DFT results

formula & space group & system & theory & remark & result \\
\hline
La$_2$ScAlO$_6$ & P2$_1$/c & strontium dopant on a scandium site, site fraction 1/4 & DFT-HSE06 & doubtful: it includes the strain energy of another functional's geometry & energy of substitution 7.56 eV \\
CuSO$_3$ & C2/m & fluorine dopant on an oxygen site (2-fold site), site fraction 1/18 & r2SCAN+D3(BJ) & - & theoretical widest DOS gap near the Fermi level E$_F$ 1.329 eV; theoretical energy separation between the highest filled and lowest empty states 0.000 eV \\